Formula & System & Method & Remark & d_min(I_ads-W_surf) [Å] & Maximum change in I–Si bond length upon adsorption [Å] & Maximum change in Si–H bond length upon adsorption [Å] \\
\hline
SiH₂I₂ adsorbed on the W(110)(2×1)-O surface with O in threefold hollows at 1/2 ML & molecular adsorption, coverage 0.88 nm⁻² & r2SCAN+rVV10 & at best metastable, as a reacted form is lower in r2SCAN+rVV10 & 3.14 & 0.046 & -0.003 \\